Calculated properties

elementary step *SiHI₂ → *SiI₂ + *H on the Ni/Si-terminated (010) facet of NiSi in the cell setting with b < a < c by harmonic transition-state theory on optB88-vdW//rev-vdW-DF2 (remark: the same calculation in rev-vdW-DF2 missed its lab check on barriers; the barrier may be far too high, as the path may not begin at the reactant's lowest pose) -> log10 kb (s⁻¹ per site, unit coverages) at 300 °C 3.7
Si, N at a substitutional site complexed with S at a substitutional site, charge +1, C3v symmetry, local vibrational mode: the only one, 2-fold degenerate by r2SCAN meta-GGA -> harmonic frequency 677 1/cm, harmonic frequency calculated in the 64-atom host supercell with one k-point 683 1/cm, ν̃_harm (¹⁴N → ¹⁵N at the defect's N) 659 1/cm
free pair of neutral argon and indium atoms, lowest state found, classical two-body scattering using the repulsive portion of V(R), COM collision energy by scalar-relativistic LDA (remark: not checked against measurements) -> diffusion cross section at 100 eV 4.37 Å², diffusion cross section at 300 eV 2.57 Å², diffusion cross section at 1000 eV 1.35 Å², diffusion cross section at 3000 eV 0.663 Å²
Al-doped ferroelectric HfO₂ (Pca21, 6.25% cation substitution, 1.56% of O sites vacant for charge compensation) with dopants filling adjacent (001) cation planes one after another, Hf₃₀Al₂O₆₃ supercell, zero stress by HSE06 hybrid DFT (remark: not checked against measurements) -> calculated band gap (counting any defect levels) 5.9 eV